Calculated properties

Crystal & Space group & Theory & Result \\
\hline
rhombohedral Ir₃Hf₂Sc₂ & R3̄m & r2SCAN meta-GGA & states at Fermi level with spin-orbit coupling 0.31 per eV per atom; cohesive energy with spin-orbit coupling 6.63 eV/atom \\
orthorhombic AlZn₂Pt₂PdZr₃ & Amm2 & r2SCAN meta-GGA & states at Fermi level with spin-orbit coupling 0.56 per eV per atom \\
Au4InSi & P-1 & r2SCAN meta-GGA & states at Fermi level with spin-orbit coupling 0.27 per eV per atom \\
hexagonal Bi₃Sc₅N & P6₃/mcm & r2SCAN meta-GGA & states at Fermi level with spin-orbit coupling 0.67 per eV per atom \\
orthorhombic IrNi₂B & Cmcm & r2SCAN meta-GGA & states at Fermi level with spin-orbit coupling 0.87 per eV per atom; cohesive energy with spin-orbit coupling 5.61 eV/atom \\
tetragonal InAuNb₂ & I4/mmm & r2SCAN meta-GGA & states at Fermi level with spin-orbit coupling 0.67 per eV per atom \\
orthorhombic SnZnTi & Amm2 & r2SCAN meta-GGA & states at Fermi level with spin-orbit coupling 0.44 per eV per atom \\
Sr2Cu4SnGe3 & P-4m2 & r2SCAN meta-GGA & states at Fermi level with spin-orbit coupling 0.37 per eV per atom \\
orthorhombic Sn₄AuRh & Pbam & r2SCAN meta-GGA & states at Fermi level with spin-orbit coupling 0.30 per eV per atom \\
monoclinic PuPa₂Cs₂Te₆ & C2/m & r2SCAN+rVV10 & states at Fermi level with spin-orbit coupling 0.64 per eV per atom \\
tetragonal AlAu₆Ba & P4/mmm & r2SCAN meta-GGA & states at Fermi level with spin-orbit coupling 0.42 per eV per atom \\
tetragonal GaZrIr₂ & I4/mmm & r2SCAN meta-GGA & states at Fermi level with spin-orbit coupling 0.25 per eV per atom \\